We ran collision theory for hard spheres 5 Å across on the MoF₅ + SiH₃F abstraction channel of the gas-phase MoF₆ + SiH₃ reaction (remark: not checked against measurements; no saddle was found, and the real rate may be far lower) and found that its log10 k_∞ at 100 °C (upper limit, k_∞ in cm³ molecule⁻¹ s⁻¹) is -9.4, its log10 k_∞ at 200 °C (upper limit, k_∞ in cm³ molecule⁻¹ s⁻¹) is -9.3, its log10 k_∞ at 300 °C (upper limit, k_∞ in cm³ molecule⁻¹ s⁻¹) is -9.3 and its log10 k_∞ at 400 °C (upper limit, k_∞ in cm³ molecule⁻¹ s⁻¹) is -9.2.
We ran PBEsol + dilute-defect thermodynamics on Rh₂Si [No. 62] (Si-rich by 0.2 at.%) (remark: the same calculation in r2SCAN missed its lab check on diffusion in compounds) and found that its effective activation energy for Rh vacancy-mediated diffusion along the a axis at 300 °C (formation + migration) is 2.36 eV, its effective activation energy for Si vacancy-mediated diffusion along the a axis at 300 °C (formation + migration) is 6.25 eV, its Q_eff ∥ a (300 °C, Si antisite-vacancy pair, formation + migration) is 1.76 eV, its E_a,eff(Rh_i, ∥a, 300 °C), formation plus migration is 5.73 eV and its E_a,eff(Si_i, ∥a, 300 °C), formation plus migration is 2.94 eV.
When the reaction N-H* + MoO2(acac)2 → N-MoO2(acac)* + Hacac (MoO2(acac)2 = bis(acetylacetonato)dioxomolybdenum) on AlN(0001) fully covered by NH₂ and NH₃ in a 3:1 ratio, one per top Al site (A = 1.00 nm², P = 10 Pa) is calculated with transition-state theory on ωB97M-V//r2SCAN+rVV10 (remark: r2SCAN+rVV10 missed its lab check on sticking probabilities; a higher saddle may lie on the way; an unconfirmed saddle; an upper limit; from a constrained structure, not a true saddle; the polar slab has an unscreened field), the log10 of the reaction probability per surface collision at 250 °C is -15.9.
We ran rev-vdW-DF2 on the transition state for diffusion of O into the stepped Ir(211) surface (most weakly bound O adatom at a coverage of 9.6 atoms/nm² (7 per cell), the rest remaining adsorbed, between its most stable surface site and its most stable subsurface site within 2.15 Å of the surface) (remark: the saddle leads to a state with another adatom moved) and found that its maximum host-atom displacement induced by all O atoms in the cell is 0.71 Å and its host deformation energy E_def (per cell, all O atoms combined) is 3.51 eV.